We ran transition-state theory on rev-vdW-DF2//r2SCAN+rVV10 on the reaction Ge-H* + InMe3 → Ge-Me* + InHMe2 (ligand's swap with surface hydrogen) on H-terminated Ge(100)-(2×1) with one H per dimer atom (surface supercell of 1.28 nm²) (remark: not checked against measurements) and found that its base-10 logarithm of the rate constant (s⁻¹) at 300 °C, with the adsorbed state as the initial state is 2.7 and its base-10 logarithm of the rate constant (s⁻¹) at 400 °C, with the adsorbed state as the initial state is 4.1.

We ran transition-state theory on ωB97M-V//r2SCAN+rVV10 on the reaction SiH3* → SiH2* + H* (further dissociation; following SiH3(NiPr2) → SiH3* + NiPr2*; the grafted Si is bonded to one O of the surface) on bare Al2O3(0001) (α phase) (surface supercell of 1.37 nm²) (remark: not checked against measurements) and found that its log₁₀ of the first-order rate constant for barrier crossing at 100 °C, in s⁻¹ is 7.2, its log₁₀ of the first-order rate constant for barrier crossing at 200 °C, in s⁻¹ is 8.3, its log₁₀ of the first-order rate constant for barrier crossing at 300 °C, in s⁻¹ is 8.9 and its log₁₀ of the first-order rate constant for barrier crossing at 400 °C, in s⁻¹ is 9.4.

When the etch step (*O)3Si(OH) + HF(g) + H2O(g) → (*O)3SiF + H2O(g) + H2O(g) (HF replacing OH, with H2O as the proton's relay) on amorphous SiO2 bearing 2.1 trimethylsiloxy groups and 2.1 OH groups per nm² (at the Si atom initially coordinated to four O atoms at 1.60, 1.61, 1.62 and 1.65 Å, breaking the 1.62 Å bond, 1.45 nm² supercell) is calculated with transition-state theory on rev-vdW-DF2//r2SCAN+rVV10 (remark: r2SCAN+rVV10 missed its lab check on barriers; one patch of a glass that a learned potential made; one site of one small amorphous model; the products lie above the transition state; this method's largest rise lies between other states), the log10 of the forward rate constant (s⁻¹) at 25 °C, starting from the adsorbed reactant is -1.0, the log10 of the forward rate constant (s⁻¹) at 250 °C, starting from the adsorbed reactant is 4.2 and the log10 of the forward rate constant (s⁻¹) at 600 °C, starting from the adsorbed reactant is 6.9.

We ran transition-state theory on HSE06-D3(BJ)//r2SCAN+rVV10 on the reaction O-H* + O-InCl2* → (O)2InCl* + HCl (later ligand exchange; following O-H* + InCl3 → O-InCl2* + HCl; the grafted In is bonded to one O and one OH of the surface) on hydroxylated cubic bixbyite In2O3(111) with 3.4 bridging OH groups per nm² (surface supercell of 1.78 nm²) (remark: r2SCAN+rVV10 missed its lab check on barriers; the products lie above the transition state) and found that its log₁₀ of the first-order rate constant for barrier crossing at 100 °C, in s⁻¹ is -18.2, its log₁₀ of the first-order rate constant for barrier crossing at 200 °C, in s⁻¹ is -11.6, its log₁₀ of the first-order rate constant for barrier crossing at 300 °C, in s⁻¹ is -7.2 and its log₁₀ of the first-order rate constant for barrier crossing at 400 °C, in s⁻¹ is -4.1.

We ran transition-state theory on r2SCAN+rVV10 on the reaction O-H* + O-SiH3* → (O)2SiH2* + H2 (later ligand exchange; following O-H* + SiH3(NiPr2) → O-SiH3* + HNiPr2; the grafted Si is bonded to one O of the surface) on Si(100)-2×1 saturated with coadsorbed OH and H (one pair per dimer, all OH on one side of the row) (simulation cell of area 1.18 nm²) (remark: this method missed its lab check on barriers; may be largely strain) and found that its base-10 logarithm of the rate constant in s⁻¹ for crossing the activation barrier at 100 °C is -9.0, its base-10 logarithm of the rate constant in s⁻¹ for crossing the activation barrier at 200 °C is -4.8, its base-10 logarithm of the rate constant in s⁻¹ for crossing the activation barrier at 300 °C is -2.0 and its base-10 logarithm of the rate constant in s⁻¹ for crossing the activation barrier at 400 °C is -0.1.

We ran transition-state theory on r2SCAN+rVV10 on the reaction TiCl4 → TiCl3* + Cl* (dissociative adsorption) on uncovered Ni(111) surface (surface supercell of 0.83 nm²) (remark: this method missed its lab check on barriers) and found that its base-10 logarithm of the rate constant (s⁻¹) at 100 °C, with the adsorbed state as the initial state is 9.5, its base-10 logarithm of the rate constant (s⁻¹) at 200 °C, with the adsorbed state as the initial state is 10.2, its base-10 logarithm of the rate constant (s⁻¹) at 300 °C, with the adsorbed state as the initial state is 10.7 and its base-10 logarithm of the rate constant (s⁻¹) at 400 °C, with the adsorbed state as the initial state is 11.1.

We ran transition-state theory on HSE06-D3(BJ)//r2SCAN+rVV10 with a CCSD(T) cluster correction on the reaction N-Ti(NMe2)3* + N2H4 → N-Ti(NMe2)2(NHNH2)* + HNMe2 (co-reactant's ligand exchange; following N-H* + Ti(NMe2)4 → N-Ti(NMe2)3* + HNMe2; the grafted Ti is bonded to one NH of the surface) on β-Si3N4(0001) with NH2 at 6.0 × 10¹⁴ cm⁻² and NH at 6.0 × 10¹⁴ cm⁻² (simulation cell of area 1.50 nm²) (remark: r2SCAN+rVV10 missed its lab check on barriers) and found that its log_10 k(300 °C) for barrier crossing by the adsorbed reactant (k in s⁻¹) is 4.4 and its log_10 k(400 °C) for barrier crossing by the adsorbed reactant (k in s⁻¹) is 5.7.

When the reaction O-H* + GeBr4 → O-GeBr3* + HBr (first ligand exchange) on (-111) surface of monoclinic HfO2, hydroxylated with 2.3 terminal and 2.3 bridging OH per nm² (simulation cell of area 1.31 nm²) is calculated with transition-state theory on rev-vdW-DF2//r2SCAN+rVV10 (remark: r2SCAN+rVV10 missed its lab check on barriers; other bonds change too; the products lie above the transition state), the base-10 logarithm of the rate constant (in s⁻¹) for surmounting the barrier from an intermediate at 400 °C is 9.0.